DFT results

| compound | case | theory | remark | shortest distance from the molecule's Hf to an inhibitor's S [Å] | z(Hf, precursor) − z(top heavy atom, undisturbed layer) [Å] | adsorbate net charge from Bader analysis [e] |
|---|---|---|---|---|---|---|
| bare Cu(111) | HfCl4 adsorbed on a full inhibitor layer of methanethiol (bound by MeSH → CH3S* + ½ H2; 6.1 per nm²), 1.48 nm² cell | r²SCAN+rVV10 | the inhibitors move aside, over an unknown barrier | 2.70 | 1.0 | -0.22 |